Simulation summary

According to PBEsol, a (100)-oriented La3Mn2N5 surface in Immm (7.2 Å film) (remark: not the ground state) has an average DOS within approximately ±0.2 eV of the Fermi level of 0.390 states/eV per atom, a spin polarization P close to the Fermi level of 14.28 % and a largest on-site spin moment of 2.286 Bohr magnetons.

According to optPBE-vdW, a (100)-oriented Pt2Pd2Ni5 surface in C2/m (10.4 Å film) has an average DOS within approximately ±0.2 eV of the Fermi level of 1.660 states/eV per atom, a spin polarization P close to the Fermi level of -64.93 % and a largest on-site spin moment of 0.823 Bohr magnetons.

According to r2SCAN+rVV10, Sr4Mg3Ag in P4/mmm has an average DOS within approximately ±0.2 eV of the Fermi level of 0.790 states/eV per atom.

According to r2SCAN+rVV10, a (010)-oriented Ni2CuAl4 surface in Amm2 (4.1 Å film) has an average DOS within approximately ±0.2 eV of the Fermi level of 0.598 states/eV per atom.

According to r2SCAN, LaFeSi3 in I4mm has an average DOS within approximately ±0.2 eV of the Fermi level of 0.440 states/eV per atom.

At the PBEsol level, a (110)-oriented Ca2Ru3O8 surface in C2/m (5.0 Å film) shows an average DOS within approximately ±0.2 eV of the Fermi level of 0.582 states/eV per atom, a spin polarization P close to the Fermi level of -32.92 % and a largest on-site spin moment of 0.570 Bohr magnetons.

According to rMS-RPBEl, In2Se in P-3m1 has an average DOS within approximately ±0.2 eV of the Fermi level of 0.297 states/eV per atom and an average Fermi velocity of 8.462 10⁵ m/s.

According to HSE06, InAl8 in I4/mmm has an average DOS within approximately ±0.2 eV of the Fermi level of 0.381 states/eV per atom.

According to r2SCAN, the (110) surface of TiTaW2 in F-43m (11.2 Å film) has an average DOS within approximately ±0.2 eV of the Fermi level of 1.121 states/eV per atom.

According to rev-vdW-DF2, ThAu2In in Fm-3m (remark: doubtful) has an average DOS within approximately ±0.2 eV of the Fermi level of 0.447 states/eV per atom and an average Fermi velocity of 8.345 10⁵ m/s.

At the HSE06 level, the (001) surface of Ta10W in C2/m (18.5 Å film) shows an average DOS within approximately ±0.2 eV of the Fermi level of 0.957 states/eV per atom.

At the PBEsol level, a (010)-oriented Mn2Pt6Ni surface in Fmmm (11.3 Å film) (remark: not the ground state) shows an average DOS within approximately ±0.2 eV of the Fermi level of 1.106 states/eV per atom, a spin polarization P close to the Fermi level of 28.66 % and a largest on-site spin moment of 3.313 Bohr magnetons.

At the HISS level, a (110)-oriented Mn2CoZn surface in P4mm (4.0 Å film) shows an average DOS within approximately ±0.2 eV of the Fermi level of 0.313 states/eV per atom, a spin polarization P close to the Fermi level of -26.18 % and a largest on-site spin moment of 4.044 Bohr magnetons.

At the HSE06 level, a (111)-oriented slab of Mn3Sb (about 9 Å thick, with Rh for the outermost Mn) shows an average DOS within approximately ±0.2 eV of the Fermi level of 0.303 states/eV per atom, a spin polarization P close to the Fermi level of -4.77 % and a largest on-site spin moment of 3.748 Bohr magnetons.

At the r2SCAN+SOC level, a (110)-oriented half-Heusler MgPdSb surface (6.6 Å film) shows an average DOS within approximately ±0.2 eV of the Fermi level of 0.641 states/eV per atom.

According to rMS-RPBEl, a 2D sheet of GeSeTe in P3m1 (1 layer) has an average DOS within approximately ±0.2 eV of the Fermi level of 0.476 states/eV per atom.